First-principles data

formula	space group	system	method	remark	formation energy with Fermi level in mid gap [eV]
La$_{2}$Ti$_{2}$SiO$_{9}$	#12	H at an interstitial site, at the allowed chemical potentials that minimize its formation energy	r2SCAN with HSE06 band edges	further charges may be stable	-0.18
skutterudite iridium triphosphide	#204	Ir vacancy, at the allowed chemical potentials that minimize its formation energy	r2SCAN with HSE06 band edges	further charges may be stable	2.12
MgSn(BO3)2	R-3	Li on Mg's site, in the growth that favours it most	r2SCAN with HSE06 band edges	further charges may be stable	0.74
majindeite (Mg$_{2}$Mo$_{3}$O$_{8}$)	-	Cr atom occupying a Mg lattice site, 2b site (1/3, 2/3, 0.44), under the growth conditions most favorable for the defect	r2SCAN with HSE06 band edges	further charges may be stable	-0.42
AgZnVO$_{4}$	#82	Zn vacancy, in equilibrium with the host's decomposition products	r2SCAN with HSE06 band edges	further charges may be stable	1.89
AgZnPS$_{4}$	#33	Co atom occupying a Zn lattice site, at the allowed chemical potentials that minimize its formation energy	r2SCAN with HSE06 band edges	further charges may be stable	0.08
kesterite-type Ag$_{2}$ZnGeSe$_{4}$	-	Sb atom occupying a Ge lattice site, at the allowed chemical potentials that minimize its formation energy	r2SCAN with HSE06 band edges	-	0.72
Ag2In2Te3S	C2	F on Te's site, site 2a at 0 0.73 0, in the growth that favours it most	r2SCAN+rVV10 with HSE06 band edges	further charges may be stable	1.28
beta-aluminium fluoride	-	F self-interstitial, at the allowed chemical potentials that minimize its formation energy	r2SCAN with HSE06 band edges	-	1.88
Cu2ZnSiS4	Pmn21	Li on Zn's site, in the growth that favours it most	r2SCAN with HSE06 band edges	-	-0.44
scheelite zirconium germanate	-	O self-interstitial, at the allowed chemical potentials that minimize its formation energy	r2SCAN with HSE06 band edges	-	3.32
CaZnO$_{2}$	#33	O vacancy, 4a site (0.1, 0.14, 0.45), most favorable growth conditions for the defect	r2SCAN with HSE06 band edges	further charges may be stable	1.11